Computed values

| Formula | Symmetry | System | Theory | Remark | Result | lab value |
|---|---|---|---|---|---|---|
| W₂SO₅ | P4mm | - | PBE0 | - | lowest Γ-point phonon frequency excluding acoustic modes (imaginary reported as negative) -51.12 cm^-1 | - |
| HfZr₂S₆ | P3̄1m | - | HSE06+D3(BJ) | - | volume 21.3 Å^3/atom | - |
| B₂NP | Pmn2₁ | - | MACE-MPA-0 (machine-learned potential) | - | bulk modulus 175 GPa | - |
| Ca₂ZrFeO₆ | Fm3̄m | - | vdW-DF | - | DOS within ~0.2 eV of EF 0.384 states/eV per atom; spin polarization around the Fermi energy -100 %; highest spin magnetic moment among all atomic sites 1.716 μB | - |
| BeSiAs₂ | Pna2₁ | - | SevenNet-0 (machine-learned potential) | without LO-TO splitting | highest Γ-point phonon frequency 447 cm^-1 | - |
| Mn₂B₂Si | Cmmm | -2.4% biaxial strain parallel to (001) | DFT (LDA) | - | DOS within ~0.2 eV of EF 0.601 states/eV per atom; E(ε) − E(0) 20.94 meV atom⁻¹; average in-plane stress (tensile positive) -16.84 GPa | - |
| La₆Zn₄AlSn | I4/mmm | - | SevenNet-l3i5 (machine-learned potential) | - | isotropic shear modulus μ (Hill approximation) 14.84 GPa; Hill-averaged Young's modulus 40.20 GPa; stiffness matrix element C11 74.11 GPa; stiffness matrix element C12 23.07 GPa; stiffness matrix element C13 41.50 GPa; stiffness matrix element C33 54.73 GPa | - |
| Bi2Te3-type In₂Te₃ | - | +2.4% axial strain in the [0001] direction | rVV10 | - | DOS within ~0.2 eV of EF 0.346 states/eV per atom; E(ε) − E(0) 1.843 meV atom⁻¹; uniaxial tensile stress (negative in compression) 0.732 GPa | - |
| BeZnS₂ | P4̄m2 | -1.5% biaxial strain parallel to (001) | DFT-r2SCAN | - | a-axis lattice constant 3.556 Å; unit-cell edge length c 5.265 Å; mass density 3.456 g cm⁻³; average nearest-neighbor distance 2.172 Å; shortest Zn–neighbor distance in the first coordination shell 2.300 Å; distance from zinc to the furthest atom in its first coordination sphere 2.300 Å | - |
| HfTiMoZn | P4mm | - | DFT-r2SCAN | - | DOS within ~0.2 eV of EF 0.864 states/eV per atom; average band velocity magnitude at EF 3.519 10⁵ m/s; ħω_p (directional average) 4.520 eV; intraband plasma frequency ωp (E ∥ ab) 4.893 eV; intraband plasma energy for polarisation parallel to the c axis 3.661 eV; directionally averaged resistivity–mean free path product 9.925 10⁻¹⁶ Ω m² | - |
| AgAlB4 | P6/mmm | - | TM | - | volume 9.2 Å^3/atom | - |
| HfV₄W | F4̄3m | - | HSE03 | - | volume 14.9 Å^3/atom | - |
| AgZn2InS4 | I-42m | - | r2SCAN+rVV10 | - | calculated band gap 1.51 eV | Ag0.5In0.5ZnS2 (alloy): optical gap 1.95 eV (solid solution of ZnS and AgInS2) |
| Mg₃N₂ | R3̄c | - | DFT-PBEsol | - | lowest Γ-point phonon frequency excluding acoustic modes (imaginary reported as negative) 220.4 cm^-1; directionally averaged lattice thermal conductivity κL at 300 K 14.79 W/mK; phonon thermal conductivity κph in the plane normal to c at 300 K 14.36 W/mK; c-axis phonon thermal conductivity κph at T = 300 K 15.66 W/mK; average lattice thermal conductivity of the isotopically pure crystal at 300 K 15.44 W/mK | - |
| TaCo | Pm3̄m | - | MACE-MPA-0 (machine-learned potential) | not the ground state; without LO-TO splitting | highest Γ-point phonon frequency 129 cm^-1 | - |
| Rh₂ZnIn | P4/mmm | - | DFT-HSE06 | - | formation enthalpy -0.64 eV atom⁻¹ | - |
| InGa₅P₅Sb | P3m1 | +2.4% biaxial strain parallel to (0001) | DFT-PBEsol | - | E(ε) − E(0) 12.54 meV atom⁻¹; average in-plane stress (tensile positive) 3.607 GPa | - |
| SrLaAgGe | F4̄3m | - | LAK | - | volume 29.1 Å^3/atom | - |
| HfIrCu | Cmcm | -1.6% biaxial strain parallel to (010) | vdW-DF3-opt1 | - | volume 15.6 Å^3/atom | - |
| TiRh₂Al₃ | Pm | - | DFT-r2SCAN | - | electron-phonon resistivity at 300 K 47.3 micro-ohm cm | - |
| Ca2IrInN | P4/mmm | - | DFT-r2SCAN | - | formation enthalpy -0.65 eV atom⁻¹ | - |
| Zr₅Ru | Cmmm | same cell size and shape as Nb₅Ru | PET-OMat-S (machine-learned potential) | without LO-TO splitting | highest Γ-point phonon frequency 256 cm^-1 | - |
| SrCuPtGa₂ | I4̄m2 | - | DFT-PBEsol | without LO-TO splitting | highest Γ-point phonon frequency 219 cm^-1 | - |
| CsAgSiC | Ama2 | - | DFT-PBEsol | doubtful: the cell and its end members may not have kept one structure | mixing energy relative to CsAgC₂ and CsAgSi₂ in the P42/mmc structure 246.7 meV atom⁻¹ | - |
| ZnScSe2 | P4/mmm | - | DFT-PBEsol | - | stiffness matrix element C13 46.32 GPa; stiffness matrix element C33 132.6 GPa; stiffness matrix element C44 15.56 GPa; ħω_p (directional average) 5.040 eV; intraband plasma frequency ωp (E ∥ ab) 5.446 eV; intraband plasma energy for polarisation parallel to the c axis 4.108 eV | - |
| ZrS₂Br₂ | C2/m | - | r2SCAN+D3(BJ)-ATM | - | lowest Γ-point phonon frequency excluding acoustic modes (imaginary reported as negative) 62.09 cm^-1; average ε∞ 4.729; polarization-averaged long-wavelength refractive index 2.175 | - |
| BaCaSe₂ | P6₃/mmc | - | DFT-HSE06 | - | calculated band gap 2.63 eV | - |
| AgInSeTe | R3m | - | DFT-PBEsol | - | calculated band gap 0.00 eV | - |
| KNaMg₂Ge₄O₁₀F₂ | C2/m | - | B3LYP | - | volume 14.0 Å^3/atom | - |
| AuCuF6 | R-3 | - | DFT-HSE06 | doubtful | calculated Eg (direct) 0.792 eV | - |
| Cs₂KLa₃Te₅Se | P1 | - | DFT-r2SCAN | - | volume 41.5 Å^3/atom | - |
| YHfAl | P4/nmm | - | DFT-PBEsol | - | volume 23.7 Å^3/atom | - |